Calculated properties

formula	case	theory	remark	result
Hf(MeCp)2Me(OMe) adsorbed on amorphous Si3N4 with 4.3 NH2 and 4.3 NH per nm²	0.43 intact molecules per nm²	HSE06-D3//r²SCAN+rVV10	not checked against measurements; one small patch, and a learned potential made the glass; the surface is metastable, as it has a lower form	adsorption energy E_ads (negative = exothermic) -1.15 eV
atomic Cl coadsorbed with 23.4 preadsorbed B atoms per nm² on Mo(321)	slab cell with a surface area of 1.11 nm²	r²SCAN+rVV10//rev-vdW-DF2	the same calculation in rev-vdW-DF2 missed its lab check on clean surfaces; the surface itself rearranges; the layer rearranges into a lower form than its reference	E_ads (negative if bound) -3.01 eV; change in E_ads with respect to the pristine surface (positive = less strongly bound) 1.88 eV
Al(CH₃)Cl₂ on Rh(111)	-	RPBE//rev-vdW-DF2	the same calculation in rev-vdW-DF2 missed its lab check	E_ads (negative if bound) -0.84 eV; reaction energy to form it from solid aluminum and gaseous CH₄, HCl and H₂ -2.26 eV
atomic S adsorbed on bare Co(0001)	coverage 1.19 per nm²	r²SCAN+rVV10	this method missed its lab check	adsorption energy E_ads (negative = exothermic) -5.28 eV
dicobalt hexacarbonyl tert-butylacetylene adsorbed on fluorinated α-Al2O3(0001), with 15.3 bridging F per nm²	0.73 intact molecules per nm²	ωB97M-V//r²SCAN+rVV10	not checked against measurements	adsorption energy E_ads (negative = exothermic) -0.76 eV
CHF3 adsorbed on bare α-quartz SiO2(0001), closed by siloxane bridges	coverage 0.70 per nm², intact	rev-vdW-DF2//r²SCAN+rVV10	not checked against measurements	adsorption energy E_ads (negative = exothermic) -0.21 eV
O2 adsorbed on Ru(0001) precovered with 2.0 tmm per nm²	1.02 nm² cell, tmm: trimethylenemethane	r²SCAN+rVV10//rev-vdW-DF2	the same calculation in rev-vdW-DF2 missed its lab check on clean surfaces; an adsorbed state may be short-lived; it may split as it lands	E_ads (negative if bound) -2.38 eV
atomic F adsorbed on Ni/Si-terminated NiSi(010) (axes b < a < c)	-	rev-vdW-DF2	this method missed its lab check	E_ads (negative if bound) -5.47 eV; E_form using HF gas and H₂ gas as references -1.58 eV
PF₃ adsorbed on the Al(CH₃)-precovered (4.9 nm⁻²), Al/Ni-terminated NiAl(110) surface	slab cell with a surface area of 1.64 nm²	optB88-vdW//rev-vdW-DF2	the same calculation in rev-vdW-DF2 missed its lab check on clean surfaces	E_ads (negative if bound) -1.12 eV
SiMe3(NMe2) adsorbed on hydroxylated monoclinic HfO2(-111), with 2.3 terminal OH and 2.3 bridging OH per nm²	0.76 intact molecules per nm²	r²SCAN+rVV10	not checked against measurements	adsorption energy E_ads (negative = exothermic) -1.25 eV
BuNH2 adsorbed on hydroxylated monoclinic ZrO2(-111), with 4.5 bridging OH per nm²	coverage 0.75 per nm², intact	r²SCAN+rVV10	not checked against measurements; a bond of the surface opens	adsorption energy E_ads (negative = exothermic) -1.56 eV
AlMe3 adsorbed on hydroxylated rutile SnO2(110), with 4.7 terminal OH and 4.7 bridging OH per nm²	0.78 intact molecules per nm²	rev-vdW-DF2//r²SCAN+rVV10	not checked against measurements; depends on the slab's thickness; counts from the monomer, though the vapour can be largely dimers; at best metastable, as a reacted form is lower in r2SCAN+rVV10	adsorption energy E_ads (negative = exothermic) -1.05 eV
Al(CH3)2F adsorbed on W(110)	-	optB88-vdW//rev-vdW-DF2	the same calculation in rev-vdW-DF2 missed its lab check; a bond is so stretched that an adsorbate may be little more than its pieces; some starts fell apart, so it may be short-lived	E_ads (negative if bound) -1.77 eV; reaction energy to form it from solid aluminum and gaseous CH₄, HF and H₂ -2.10 eV
Co(tmeda)Cl2 adsorbed on Al/Co-terminated CoAl(110)	tmeda: tetramethylethylenediamine	rev-vdW-DF2	this method missed its lab check; some starts fell apart, so it may be short-lived	E_ads (negative if bound) -2.05 eV; ΔEf (vs. Co(s), CH₄(g), NH₃(g), HCl(g), H₂(g)) 3.10 eV
B₂H₆/bixbyite-In₂O₃(111) (clean surface)	0.56 intact molecules per nm²	r²SCAN+rVV10 in VASP	not checked against measurements; at best metastable, as a reacted form is lower in r2SCAN+rVV10	adsorption energy E_ads (negative = exothermic) -0.60 eV
PF₃(ads) on IrSi(011) (b < a < c setting) with outermost Si layer	-	r²SCAN+rVV10//rev-vdW-DF2	the same calculation in rev-vdW-DF2 missed its lab check	E_ads (negative if bound) -1.69 eV; formation energy relative to HF(g), PH₃(g) and H₂(g) -3.09 eV